Computed values

Calculations on a free-standing 0.47 nm thick (10-10) film of Os [P63/mmc] (4 atomic layers, both faces Os-terminated and cut 0.79 Å above the next layer, 300 K, current along [0001]) with RPBE on rescaled r2SCAN geometries (remark: not checked against measurements) yield a ballistic conductance per width of 9.82 G₀/nm, a ballistic conductance per cross-sectional area of 1.59 ×10¹⁵ S/m², a ratio to the bulk's ballistic conductance per area of 1.12 and a ratio to the bulk's conductivity (at the same constant relaxation time) of 0.752.
With a collision-limit estimate on PBE0-D3(BJ), we obtain for the gas-phase reaction Rh(EtCp)(chd) → Rh(chd) + EtCp (chd: 1,3-cyclohexadiene) (remark: not checked against measurements; a structure keeps a stray imaginary mode) a log10 of an upper bound on the high-pressure rate constant in s⁻¹ (200 °C) of -26.5, a log10 of an upper bound on the high-pressure rate constant in s⁻¹ (300 °C) of -18.1 and a log10 of an upper bound on the high-pressure rate constant in s⁻¹ (400 °C) of -12.2.
Calculations on wurtzite GaN containing 16.7 at.% boron relative to total cations ((0001) thin film, in-plane biaxial strain +2%, one Ga₄₀B₈N₄₈ quasirandom supercell, homogeneous ferroelectric switching along the path through the planar h-BN-like configuration) with r2SCAN yield a spontaneous polarization (half the charge switched along c) of 137.5 μC/cm².
Calculations on the vapor-phase conversion of MoO₂Cl₂ and AlH₃ into MoH(O)₂Cl and AlH₂Cl by exchange of ligands with transition-state theory with Eckart tunneling on ωB97M-V//ωB97X-D3(BJ) (remark: not checked against measurements; in ωB97M-V at 300 °C it's limited by collisions, so only an upper bound; overstated, as the saddle lies below the reactants) yield a log10 of the rate constant in cm³ molecule⁻¹ s⁻¹ (100 °C, high-pressure limit) of -9.4, a log10 of the rate constant in cm³ molecule⁻¹ s⁻¹ (200 °C, high-pressure limit) of -9.3, a log10 of the rate constant in cm³ molecule⁻¹ s⁻¹ (300 °C, high-pressure limit) of -9.3 and a log10 of the rate constant in cm³ molecule⁻¹ s⁻¹ (400 °C, high-pressure limit) of -9.5.
Calculations on the reaction [C4H9S]* + Hf(NMe2)4 → NMe2* + [C4H9S]Hf(NMe2)3 (Hf(NMe2)4 = tetrakis(dimethylamido)hafnium) at a full inhibitor layer of butanethiol (bound by BuSH → C4H9S* + ½ H2; 5.7 per nm²), less one molecule per cell, on clean ruthenium (0001) surface (1.57 nm² periodic slab, gas held at 10 Pa) with transition-state theory on r2SCAN+rVV10 (remark: not checked against measurements; from a constrained structure, not a true saddle; with estimated vibrations) yield a log10 of the prefactor of the reaction from the adsorbed state in s⁻¹ (250 °C) of 8.6 and a log10 of the rate constant of the reaction from the adsorbed state in s⁻¹ (250 °C) of -31.8.
With DD-PBE0 on HSE06 geometries, we obtain for carbon in an interstitial position (Cᵢ) in c-Si (charge -1, spin 1/2, about Cs symmetry, nucleus: Si with 4 Si at 2.33 to 2.36 Å, 5.49 Å from the atom with the most spin, mean of 2 alike) (remark: the isotropic part lacks core polarization) an isotropic ²⁹Si hyperfine coupling a of -21.6 MHz and an axial ²⁹Si hyperfine coupling b (A∥ = a + 2b) of -0.72 MHz.
Calculations on CuInPt₂ [P4/mmm, No. 123] (geometry optimized at the r²SCAN level) with r2SCAN with spin–orbit coupling + Boltzmann transport with a constant relaxation time (remark: the same calculation in r2SCAN missed its lab check on Hall coefficients for a constant mean free path) yield an ordinary weak-field Hall coefficient at 295 K (negative if electron-like) (field along a) of 2.79 ×10⁻¹⁰ m³/C, an ordinary weak-field Hall coefficient at 295 K (negative if electron-like) (field along c) of 7.52 ×10⁻¹⁰ m³/C and an ordinary weak-field Hall coefficient at 295 K (negative if electron-like) (averaged over directions) of 4.37 ×10⁻¹⁰ m³/C.
With harmonic transition-state theory on optB88-vdW//rev-vdW-DF2, we obtain for the reaction CH3N(C)CHC* → CH3NC* + CHC* on Al/Co-terminated CoAl(110) (remark: the same calculation in rev-vdW-DF2 missed its lab check on barriers; a much lower path may exist) a log10 of the backward rate constant in s⁻¹ (300 °C, per site at unit coverages) of 2.2.